compound; symmetry; method; result; lab value
triclinic SrCuS2O6; P-1; HSE06 hybrid DFT; "theoretical min. direct gap 2.03 eV; ρ 3.64 g/cm³"; -
rhombohedral GeSb4Se4; R-3m; r2SCAN+D4; net spin moment 0.0 μ_B/atom; -
rhombohedral BaFe4O4(AsO4)2; R3m; r2SCAN+U; formation enthalpy -1.8 eV per atom; -
tetragonal TiTa2Cr6; I41/amd; r2SCAN meta-GGA; formation enthalpy 0.1 eV per atom; -
tetragonal Ag2CdSnTe4; I-42m; r2SCAN+rVV10; formation enthalpy -0.2 eV per atom; -
triclinic MgZnBeO3; P1; r2SCAN meta-GGA; V/N 9 Å^3/atom; -
tetragonal FeIn2Si; P4/nmm; r2SCAN meta-GGA; formation enthalpy -0.1 eV per atom; -
cubic chromium sesquioxide; Ia-3; r2SCAN+U; ρ 5.03 g/cm³; Cr2O3 (R-3c): density 5.22 g/cm³ (296 K, bulk)